1. GdTmAg2Te4 (Cmm2): r2SCAN+rVV10 electron effective mass along the c axis 0.50 m_0, b-axis electron effective mass 0.55 m_0, conduction-band effective mass along a 2.1 m_0
2. potassium hexahydro-closo-hexaborate (K2B6H6) (Fm-3m): DFT (r2SCAN) formation energy per atom -0.35 eV/atom
3. Th2NaRb3S6 (C2/m): r2SCAN+rVV10 effective mass of holes in the b direction 2.5 m_0, hole eff. mass (a direction) 2.8 m_0, hole effective mass mh* normal to the (001) plane 8.2 m_0
4. PuGaIn2Br6 (R3): r2SCAN+rVV10 magnetisation μ0M 0.17 T
5. AgPtBa (P-6m2): DFT (r2SCAN) interband ε2 at 3 eV 11, interband ε2 at 5 eV 4.1
6. C2H8B2F6LiNO (Cmcm): r2SCAN+rVV10 density-of-states mass of conduction electrons 1.1 m_0, CB effective density of states at room temperature 2.9e+19 cm⁻³, E_CB2 − E_CB1 0.62 eV, hole mass 4.9 m_0, valence band DOS mass 6.8 m_0, Nv at room temperature 4.4e+20 cm⁻³
7. IrMnCrSi (F-43m): DFT (r2SCAN) site-resolved magnetic moment (Cr) -1.81 Bohr magnetons, site-resolved magnetic moment (Mn) 3.49 Bohr magnetons, site-resolved magnetic moment (Ir) 0.27 Bohr magnetons, site-resolved magnetic moment (Si) 0.05 Bohr magnetons
8. Sn4Ag2Ba3 (C2/m): DFT (r2SCAN) reflectivity (450 nm) 39 %, reflectivity (550 nm) 41 %, reflectivity (633 nm) 44 %, reflectivity (650 nm) 44 %
9. LaAg3Al2 (Cmcm): DFT (r2SCAN) hyperbolic bandwidth 0.00 eV, interband ε2 averaged over 800–2500 nm 36
10. SnSrS2 (P21/c): r2SCAN+rVV10 volume per atom 26.0 Å³ per atom
11. La2Mn3Si5 (P-1): DFT (r2SCAN) number of electrons in occupied 5d states per La atom 2.4, occupied La 5d band center relative to the Fermi level -2.86 eV, number of electrons in occupied 4f states per La atom 0.2, occupied La 4f band center relative to the Fermi level -1.86 eV, number of electrons in occupied 3d states per Mn atom 5.7, occupied Mn 3d band center relative to the Fermi level -2.65 eV
12. NiNF (P-3m1): r2SCAN+rVV10 average nickel spin moment with its induced spin polarisation included 1 Bohr magnetons
13. Al2GaRu3 (Cmmm): DFT (r2SCAN) colour parameter L* 61, CIELAB red-green coordinate a* 25, yellowness (b*) -10, C* (CIELAB color) 27
14. Ir2RhYB (P4/mmm): DFT (r2SCAN) unscreened intraband plasma energy 3.91 eV, lowest plasmon energy ħω_pl 14.04 eV, total solar absorptance of an opaque surface 49 %, visible transmittance T_vis at a film thickness of 10 nm 21 %, hyperbolic bandwidth 0.00 eV, interband ε2 averaged over 800–2500 nm 18
15. InTl3Br4 (I4/mmm): r2SCAN+rVV10 me* in the ab plane 0.31 m_0, electron effective mass along the c axis 0.32 m_0
16. CoBF5 (C2/c): r2SCAN+U shifted to the HSE06 gap index of refraction for 589 nm light polarized perpendicular to the bc-plane 1.38, index of refraction along b at a wavelength of 589 nm 1.38, refractive index for 589 nm light polarised parallel to the c-axis 1.41
17. Au2ScY2 (P4/mbm): DFT (r2SCAN) Y-4d N(EF) per eV per Y atom 1.17, Sc-3d N(EF) per eV per Sc atom 1.48, Au-5d N(EF) per eV per Au atom 0.064
18. AuNi3Y2Ge4 (P-4m2): DFT (r2SCAN) formation energy per atom -0.67 eV/atom
19. FeMnLaC2 (I-4m2): DFT (r2SCAN) average Bader volume of La 19.8 Å^3, average Bader volume of Mn 9.1 Å^3, average Bader volume of Fe 9.6 Å^3, average Bader volume of C 12.3 Å^3
20. YPdZn (Cmcm): DFT (r2SCAN) Y-4d N(EF) per eV per Y atom 0.81, Pd-4d N(EF) per eV per Pd atom 0.12, Zn-3d N(EF) per eV per Zn atom 0.008
21. Ga3Zn3Pd2Rh (P-62m): DFT (r2SCAN) second-order elastic constant C11 201 GPa, second-order elastic constant C12 130 GPa, second-order elastic constant C13 112 GPa, second-order elastic constant C33 110 GPa, second-order elastic constant C44 40.8 GPa
22. IrRh2Mg5 (I4/mmm): DFT (r2SCAN) interband ε2 at 3 eV 7.3, interband ε2 at 5 eV 5.4
23. AgLi2P4O12 (P-1): hybrid DFT (HSE06) calculated VBM–CBM gap 2.47 eV
24. BaHfB2O6 (R-3): DFT (r2SCAN) G-modulus 42.9 GPa, E-modulus 113 GPa, Poisson's ratio ν 0.31, crystal density 5.53 g/cm^3, bulk modulus under hydrostatic loading 85.5 GPa, universal elastic anisotropy (AU) 3.6